Calculated properties

MFM capacitor at V = 0 (film: Pca21 Hf0.5Zr0.5O2 (001), both electrodes: W (110)), 8 cation planes thick, ordered alloy, bcc W strained to fit the film, abrupt single-domain model, polarization counted from cubic fluorite, with 1/2 O removed and 1/2 F added for each outermost cation at its top interface, polarized toward the top interface; RPBE on r2SCAN+rVV10 geometries (remark: not checked against measurements; includes any change in the interface's reconstruction); energy change from the stoichiometric interface (relative to O2 and F2 at 0 K, uncorrected): 0.28 eV per O replaced